Computed values

SnZnSbP (I212121), reaction: release_Zn / the RPA on a reaction (on r²SCAN's orbitals) / RPA reaction energy for release of solid Zn: -0.09 eV per Zn atom
Zn3Rh (I4/mmm) / the RPA on a reaction (on r²SCAN's orbitals) / RPA reaction energy for release of solid Zn: 0.03 eV per Zn atom
Zn4Rh (I4/m) / the RPA on a reaction (on r²SCAN's orbitals) / RPA reaction energy for release of solid Zn: -0.07 eV per Zn atom